Compound	Symmetry	System	Method	Remark	Result
La<sub>3</sub>Au<sub>2</sub>Ag<sub>3</sub>	P31m, trigonal	palladium dopant on a gold site, site fraction 1/6	PBEsol	-	energy of substitution -0.05 eV
Hf<sub>4</sub>FeSi	P4/mcc, tetragonal	(101) slab, 4.1 Å slab	r2SCAN	-	specific surface energy 2.06 J/m^2
Cs2PtCl2Br2	Pmm2	neutral missing Br atom (v_Br), 28-atom cell	WC	-	total magnetic moment per cell 1 μ_B; max. atomic spin moment m<sub>s</sub> 0.700 μ_B
NiBi<sub>2</sub>O<sub>6</sub>	Pnnm, orthorhombic	neutral oxygen vacancy defect (site 1 of 2), 36 atoms per supercell, pure elements as reference	PBEsol	-	formation energy 1.21 eV
ordered Hf<sub>0.5</sub>Ti<sub>0.5</sub>S<sub>2</sub>	P2<sub>1</sub>, monoclinic	(001) slab, 12.2 Å slab	HSE06	-	specific surface energy 0.97 J/m^2
ScHfN2	P4/mmm	(110) surface, 4.5 Å film	r2SCAN	-	average distance from each atom to its closest neighbor 2.187 Å; film thickness (nucleus to nucleus) 2.244 Å; minimum distance between any two atoms 2.156 Å
AuZn<sub>5</sub>	P-62m, hexagonal	-	MS2	-	formation energy from the elements -0.13 eV atom⁻¹
half-Heusler NaCdAs	-	(110) slab, 13.8 Å slab	LDA	-	CBM depth below vacuum 3.50 eV
Ta<sub>2</sub>Mo<sub>5</sub>	R-3m, rhombohedral	(0001) slab, 12.8 Å slab	PBEsol	-	vacuum work function 3.97 eV
La<sub>6</sub>In<sub>2</sub>NO	Fm-3m, cubic	neutral lanthanum vacancy defect, supercell size: 40 atoms	r2SCAN	-	mean outward NN displacement Δr around the defect 0.103 Å; largest displacement magnitude among host-lattice atoms 0.164 Å
La<sub>2</sub>SnGe<sub>2</sub>	P4/mbm, tetragonal	antimony dopant on a tin site, site fraction 1/6	rMS-RPBEl	-	electronic DOS in a window of about ±0.4 eV centered on the Fermi energy 0.454 states/eV per atom
Zr<sub>2</sub>VNi<sub>3</sub>	R-3m, rhombohedral	neutral zirconium antisite on the vanadium site, 24 atoms per supercell, pure elements as reference	LDA	doubtful: it includes the strain energy of another functional's geometry	formation energy -0.04 eV
AuAg<sub>4</sub>Al	Cmmm, orthorhombic	(010) slab, 12.5 Å slab	PBEsol	-	specific surface energy 1.19 J/m^2
Ag<sub>3</sub>VS<sub>3</sub>Se	R3m, rhombohedral	magnesium dopant on a silver site, site fraction 1/12	r²SCAN+rVV10	doubtful: it includes the strain energy of another functional's geometry	energy of substitution -2.32 eV
Co<sub>4</sub>PdPt<sub>3</sub>	Cm, monoclinic	-	BEEF-vdW	-	calculated E<sub>g</sub> 0.00 eV
Au8CuGe2	C2/m	(010) surface, 5.3 Å film	HISS	-	calculated E<sub>g</sub> 0.00 eV
WC-type NbN	P-6m2	Zn substituting for Nb, 12.5% Zn	r2SCAN	-	lattice parameter a 2.960 Å; c 2.846 Å; mean dopant–neighbour distance over the 6 closest atoms 2.274 Å; volume change per atom -0.594 %
YRh<sub>2</sub>Ga<sub>2</sub>	P4/nmm, tetragonal	(100) slab, 4.2 Å slab	PBEsol	doubtful	electronic DOS in a window of about ±0.2 eV centered on the Fermi energy 0.516 states/eV per atom
Ca<sub>2</sub>AuGa	Amm2, orthorhombic	(010) slab, 8.2 Å slab	HISS	-	calculated E<sub>g</sub> 0.00 eV
Zr<sub>6</sub>IrTe<sub>2</sub>	P31m, trigonal	hafnium dopant on a zirconium site (14-fold site), site fraction 1/18	PBEsol	-	electronic DOS in a window of about ±0.4 eV centered on the Fermi energy 0.701 states/eV per atom
lanthanum yttrium sulfide	P2<sub>1</sub>/m, monoclinic	-	HSE06	-	calculated E<sub>g</sub> 1.73 eV
Sc5RhAg4	P4/mmm	-	r2SCAN	-	electronic DOS in a window of about ±0.4 eV centered on the Fermi energy 0.772 states/eV per atom
HfZr2Ga2	P4/mbm	(100) surface, 10.8 Å film	r2SCAN	-	specific surface energy 2.21 J/m^2
ordered In<sub>0.5</sub>Al<sub>0.5</sub>S	C2/m, monoclinic	nitrogen dopant on a sulfur site (2-fold site), site fraction 1/16	HSE06	-	energy of substitution 1.90 eV
Zr4AlN2	Cmcm	-	PET-OMAD-S (machine-learned potential)	-	bulk modulus K 154 GPa
Ru2Ni	Cmcm	(001) surface, 4.2 Å film	PBEsol+DMFT	-	maximum dynamically screened moment of a d shell in the paramagnetic state 0.234 μ_B; max. instantaneous d moment 1.625 μ_B; quasi-particle mass in units of the bare band mass 1.483
Ag<sub>2</sub>Cu<sub>3</sub>Al<sub>2</sub>	R3m, rhombohedral	neutral silver antisite on the aluminum site (next to 6 Al and 6 Cu), supercell size: 28 atoms	r2SCAN	-	electronic DOS in a window of about ±0.4 eV centered on the Fermi energy 0.280 states/eV per atom
Ca2Nb2O7	C2/m	(110) surface, 10.9 Å film	HSE06	-	VBM depth below vacuum 7.66 eV
GaAl<sub>2</sub>Sb<sub>3</sub>	P2, monoclinic	neutral gallium vacancy defect, 24 atoms per supercell, pure elements as reference	PBEsol	-	formation energy 2.35 eV
K2NaZnF6	I4/m	Al substituting for Zn, 1 in 4	PBEsol	-	energy of substitution -7.93 eV
Cd<sub>3</sub>Zn<sub>3</sub>S<sub>4</sub>Se<sub>2</sub>	C2, monoclinic	(100) slab, 6.0 Å slab	r²SCAN+SOC	-	CBM depth below vacuum 3.73 eV
Sr<sub>2</sub>Zn<sub>3</sub>Ga<sub>4</sub>Ge	P-4m2, tetragonal	neutral germanium antisite on the gallium site (site 3 of 3), supercell size: 30 atoms	N12	-	electronic DOS in a window of about ±0.4 eV centered on the Fermi energy 0.320 states/eV per atom